Calculated properties

1. Hg3AsSe3SI (P63mc), sheet, 1 layer: HSE06@PBE computed minimum direct energy gap 2.688 eV
2. Ni2 Pd4 Si3 (Amm2), (0 1 0) surface, slab thickness = 21.2 Å: DFT (PBEsol) work function Φ 4.82 eV
3. L10 PdAu, (1 1 0) surface, slab thickness = 10.0 Å: DFT (r2SCAN) (remark: doubtful) DOS within ~0.2 eV of EF 0.747 states/eV per atom
4. As1 Nb2 P1 (Imm2), (0 1 0) surface, slab thickness = 5.1 Å: DFT (r2SCAN) nearest-neighbor distance averaged over all atoms 2.512 angstrom, slab thickness between the outermost nuclei 3.336 angstrom, minimum atomic pair distance r_min 2.457 angstrom
5. HfZrO4 (P-4m2), under +2.4% of biaxial strain in the (001) plane: HSE06@PBE computed max. energy gap near EF 5.789 eV, computed energy gap between occupied and unoccupied states 5.789 eV
6. Ge1 Si1 W1 (I4mm): PET-OMAD-S (machine-learned potential) K0 200 GPa
7. S6 Sn1 Ti2 (P3̄m1), bismuth-for-sulfur substitution (Bi_S) (site 1 of 3), 4.17% Bi-doped: PBE0 (remark: doubtful) cell spin magnetic moment 0.000 Bohr magnetons, maximum atom-resolved spin moment 0.018 Bohr magnetons
8. Ge1 Pd1 Pt1 Si1 (Pmn2₁), (1 0 0) surface, slab thickness = 3.6 Å: DFT (PBE) work function Φ 4.74 eV